| compound | theory | result |
|---|---|---|
| Pt hopping along Si⁴⁺-O-Si⁴⁺ in amorphous SiO2, model A (across 5: Si-O-Si 125°) at -5.0% strain | PET-MAD (a learned potential) | energy after the jump minus energy before 0.193 eV; migration barrier 1.22 eV |
| oxygen on Tc(0001) at +2% strain | PET-MAD (a learned potential) | adsorption energy of oxygen at a coverage of 1/4 ML -4.87 eV; incremental adsorption energy of O from 1/4 to 1/2 ML coverage -4.48 eV; E<sub>ads</sub>(O) from 1/2 to 1 ML -4.05 eV; out-of-plane O vibration frequency at 1/4 monolayer 514 cm-1 |
| insertion channel of the GaF + H<sub>3</sub>Sn-I reaction | OrbMol (a learned potential, on PBE0 structures) | binding energy of the pre-reaction complex 31.96 kJ/mol; insertion barrier ΔE‡ 63.21 kJ/mol; reaction energy ΔE 16.29 kJ/mol |
| Se migration along O-Si⁴⁺-O in amorphous SiO<sub>2</sub> under -2.1% strain (model B, around site 47, Si-O-Si angles 129° and 137°) | r²SCAN (VASP, relaxed, arrangements: 3, test path: True) | energy after the jump minus energy before 1.20 eV; migration barrier 1.49 eV |
| substitutional B on Si site 2 of plane 4, with 4 Si nearest neighbors, in sample 1 of an amorphous Hf<sub>0.50</sub>Si<sub>0.50</sub> contact to Si | r²SCAN | dopant-induced volume change -10.7 Å^3; residual energy after dopant removal 0.00070 eV; magnitude of the irreversible volume change left after dopant removal 0.19 Å^3 |
| substitutional As on Ge site 3 of plane 2, with 1 Ge and 3 Si nearest neighbors, in sample 11 of an amorphous Ti<sub>0.50</sub>(Si,Ge)0.50 contact to Si<sub>0.5</sub>Ge<sub>0.5</sub> | r²SCAN | dopant-induced volume change 0.414 Å^3; residual energy after dopant removal 0.00077 eV; magnitude of the irreversible volume change left after dopant removal 0.052 Å^3 |
| oxygen on Ti_ML/Ir(111) | PET-MAD (a learned potential) | adsorption energy of oxygen at a coverage of 1/4 ML -6.45 eV; incremental adsorption energy of O from 1/4 to 1/2 ML coverage -6.41 eV; E<sub>ads</sub>(O) from 1/2 to 1 ML -5.66 eV; out-of-plane O vibration frequency at 1/4 monolayer 519 cm-1 |
| Σ3(111) GB in Cu with B segregated to the large-volume substitutional site | r²SCAN (CP2K, on a learned potential's structure, mesh ang: 56, transmission mesh ang: 130) | resistance-area product 0.5213 fΩ m² |
| Σ9(114) grain boundary in Cu with S in hole 2 and its roomy atom taken out and its tight atom taken out | PET-MAD (a learned potential) | per-defect segregation energy -0.653 eV; volume expansion per unit boundary area 0.808 Å |
| substitutional P on Si site 3 (4 Ti and 2 Si neighbors) in layer 1 of the a-Ti<sub>0.50</sub>Si<sub>0.50</sub>/Si interface (sample 7) | r²SCAN (VASP, relaxed) | impurity segregation energy from the bulk -1.25 eV; electron Schottky barrier shift Δφ<sub>Bn</sub> -0.0569 eV; dopant-induced volume change -0.744 Å^3 |
| Al hop via O–Si⁴⁺–O in a-SiO<sub>2</sub> (model A, site 79, θ(Si–O–Si) = 137°, 138°, strain ε = +2.0%) | r²SCAN (VASP, on a learned potential's structure) | energy after the jump minus energy before 0.180 eV; migration barrier 1.64 eV |
| O hopping along Si⁰-Si³⁺-O at a Si(001)/SiO2 interface, model B (entry 41: Si-Si 2.36 Å, Si-O-Si 148°) | PET-MAD (a learned potential) | energy after the jump minus energy before 6.20 eV; migration barrier 6.20 eV |
| Ga_Si at the a-Ti<sub>0.50</sub>(Si,Ge)0.50/Si<sub>0.5</sub>Ge<sub>0.5</sub> contact (sample 13, plane 3, site 1, neighbours: 1 Ge, 3 Si) | PET-MAD (a learned potential, unrelaxed) | impurity segregation energy from the bulk 0.29 eV |
| CF2 leaving F2(HO)Si-CF3 | OrbMol (a learned potential, on PBE0 structures) | activation energy 1.149 eV; energy change of the reaction 0.492 eV |
| substitutional B on Si site 1 of plane 5, with 4 Si nearest neighbors, in sample 10 of an amorphous Ti<sub>0.50</sub>Si<sub>0.50</sub> contact to Si | HSE06+SOC | impurity segregation energy from the bulk -0.657 eV; electron Schottky barrier shift Δφ<sub>Bn</sub> 1.28 eV |
| a Σ3(112) grain boundary in W with S for its roomy atom | PET-MAD (a learned potential) | per-defect segregation energy -1.34 eV; volume expansion per unit boundary area 1.09 Å |